Q: What does DFT-LDA give for TeS (P63mc, no. 186) (remark: doubtful: it includes the strain energy of another functional's geometry)?
A: The relative total energy (P1 phase taken as zero) is 453.8 meV atom⁻¹.